Calculations on Sc4In3YN8 [Pm] (+0.8% isotropic strain within the (001) plane) with GGA-PBEsol yield an energy relative to the unstrained cell of 1.893 meV/atom and a mean in-plane stress, positive in tension of 3.311 GPa. With PET-OMat-S+D3(BJ) (machine-learned potential), we obtain for pyrite-type MgTe2 [Pa-3] (-0.75% biaxial strain in the (111) plane) an energy relative to the unstrained cell of 0.921 meV/atom and a mean in-plane stress, positive in tension of -0.695 GPa. With GFN1-xTB (tight binding), we obtain for tetragonal AgI [P4/nmm] (+3% biaxial strain in the (001) plane, other dimensions held) (remark: doubtful: it relaxed to a cell whose proportions differ from the given one's by over 8%) an energy relative to the unstrained cell of 4.937 meV/atom and a mean in-plane stress, positive in tension of 0.793 GPa. With DFT-LDA, we obtain for SnMoS4 [P-6m2] (+4.5% uniaxial strain along [0001]) an energy relative to the unstrained cell of 4.015 meV/atom and a uniaxial stress, positive in tension of 1.538 GPa. With GGA-PBEsol, we obtain for cubic Na3SbSe4 (+2% isotropic strain within the (001) plane) an energy relative to the unstrained cell of 2.381 meV/atom and a mean in-plane stress, positive in tension of 0.739 GPa. Calculations on TiVFe2 [P4/mmm] (+2.4% uniaxial strain parallel to [001]) with MACE-MPA-0 (machine-learned potential) yield an energy relative to the unstrained cell of 4.266 meV/atom and a uniaxial stress, positive in tension of 4.530 GPa. Calculations on brookite TiO2 (applied [010]–[001] shear of +5.4%) with r²SCAN yield an energy relative to the unstrained cell of 9.566 meV/atom and a shear stress of 5.258 GPa. Calculations on Ta2WMoC4 [Amm2] (-1.5% isotropic strain within the (010) plane) with r²SCAN (remark: doubtful) yield an energy relative to the unstrained cell of 11.85 meV/atom. With PET-OMAD-S (machine-learned potential), we obtain for zinc-blende BeSe [F-43m] (-2% uniaxial strain parallel to [110]) an energy relative to the unstrained cell of 3.004 meV/atom and a uniaxial stress, positive in tension of -2.832 GPa. With PET-OMat-S (machine-learned potential), we obtain for HfZrMo4N6 [R3] (+1.6% biaxial strain in the (0001) plane) an energy relative to the unstrained cell of 7.236 meV/atom and a mean in-plane stress, positive in tension of 6.543 GPa. With SevenNet-0 (machine-learned potential), we obtain for ordered In0.5Al1.5O3 [Cm] (+0.5% isotropic strain within the (001) plane) an energy relative to the unstrained cell of 0.503 meV/atom and a mean in-plane stress, positive in tension of 1.479 GPa. Calculations on ordered Mg0.25Zn0.75O [P3m1] (-0.5% isotropic strain within the (0001) plane) with GGA-PBEsol yield an energy relative to the unstrained cell of 0.516 meV/atom and a mean in-plane stress, positive in tension of -1.001 GPa. With DFT-LDA, we obtain for BiSbSe2Te [R3m] (+2.4% biaxial strain in the (0001) plane) an energy relative to the unstrained cell of 8.242 meV/atom and a mean in-plane stress, positive in tension of 1.902 GPa. Calculations on V2SiN2S2 [P-6m2] (-1.6% isotropic strain within the (0001) plane) with GGA-PBE yield an energy relative to the unstrained cell of 9.671 meV/atom and a mean in-plane stress, positive in tension of -8.369 GPa. With r²SCAN, we obtain for a sheet of Sb2Te3 (+2% biaxial strain in its plane) an energy relative to the unstrained cell of 6.354 meV/atom and a mean in-plane stress, positive in tension of 1.531 N/m. Calculations on thiospinel CuTi2S4 (-1% isotropic strain within the (001) plane) with GGA-PBE yield an energy relative to the unstrained cell of 1.565 meV/atom and a mean in-plane stress, positive in tension of -1.342 GPa. With GFN1-xTB (tight binding), we obtain for InGa2P3 [P3m1] (-2% uniaxial strain along [0001]) an energy relative to the unstrained cell of 3.385 meV/atom and a uniaxial stress, positive in tension of -2.348 GPa. With SevenNet-0 (machine-learned potential), we obtain for orthorhombic-I HfO2 (-0.8% isotropic strain within the (100) plane) an energy relative to the unstrained cell of 1.133 meV/atom and a mean in-plane stress, positive in tension of -1.920 GPa. With Stillinger-Weber (force field), we obtain for Cd3HgS3Se [P3m1] (+3.6% shear strain between [1-100] and [11-20]) an energy relative to the unstrained cell of 3.658 meV/atom and a shear stress of 1.263 GPa. Calculations on Sc4AlN5 [R-3m] (+1.8% shear strain between [11-20] and [0001]) with GGA-PBEsol yield an energy relative to the unstrained cell of 1.632 meV/atom and a shear stress of 2.727 GPa. Calculations on PtCu4 [R-3m] (+1.5% biaxial strain in the (0001) plane) with r²SCAN (remark: doubtful) yield an energy relative to the unstrained cell of 5.775 meV/atom. With PET-OMAD-S (machine-learned potential), we obtain for ilmenite-type LiNbO3 [R-3] (-2.25% isotropic strain within the (0001) plane) an energy relative to the unstrained cell of 10.78 meV/atom and a mean in-plane stress, positive in tension of -7.229 GPa. Calculations on an ultrathin sheet of TaIrTe4 (biaxial strain ε_∥ = -0.5%) with r²SCAN yield an energy relative to the unstrained cell of 0.683 meV/atom and a mean in-plane stress, positive in tension of -0.497 N/m. With PET-OMat-S (machine-learned potential), we obtain for TaNbCo3Ga [P-6m2] (-0.8% uniaxial strain parallel to [0001]) an energy relative to the unstrained cell of 0.625 meV/atom and a uniaxial stress, positive in tension of -1.970 GPa. Calculations on K2As2SnS6 [P-3] (+0.75% uniaxial strain parallel to [11-20]) with PET-OMat-S (machine-learned potential) yield an energy relative to the unstrained cell of 0.248 meV/atom and a uniaxial stress, positive in tension of 0.400 GPa. With CHGNet 0.3.0 (machine-learned potential), we obtain for ZrTiCo2Si4 [Pm] (+3% biaxial (100) strain at constant perpendicular cell length) an energy relative to the unstrained cell of 24.76 meV/atom and a mean in-plane stress, positive in tension of 8.675 GPa. Calculations on Sr3GaNbO7 [I4mm] (+2% biaxial (001) strain at constant perpendicular cell length) with MACE-MPA-0 (machine-learned potential) yield an energy relative to the unstrained cell of 10.16 meV/atom and a mean in-plane stress, positive in tension of 5.396 GPa. Calculations on LaCuS2 [P21/c] (+2% uniaxial strain along [010], other dimensions held) with SevenNet-0 (machine-learned potential) yield an energy relative to the unstrained cell of 2.537 meV/atom and a uniaxial stress, positive in tension of 1.792 GPa. With CHGNet 0.3.0 (machine-learned potential), we obtain for In3GaN4 [Pm] (+2.4% shear strain between [010] and [100]) an energy relative to the unstrained cell of 0.770 meV/atom and a shear stress of 0.667 GPa. With GGA-PBEsol, we obtain for Pb4SSeTe2 [Pmm2] (+0.8% biaxial strain in the (010) plane) an energy relative to the unstrained cell of 1.585 meV/atom and a mean in-plane stress, positive in tension of 1.054 GPa. Calculations on ordered Si0.5Ge0.25Sn0.25 [Cm] (-2.4% uniaxial strain parallel to [100]) with GFN1-xTB (tight binding) yield an energy relative to the unstrained cell of -3.165 meV/atom and a uniaxial stress, positive in tension of -0.969 GPa. Calculations on La4S5O [Cm] (-1.2% biaxial strain in the (001) plane) with GGA-PBE yield an energy relative to the unstrained cell of 1.929 meV/atom and a mean in-plane stress, positive in tension of -1.001 GPa.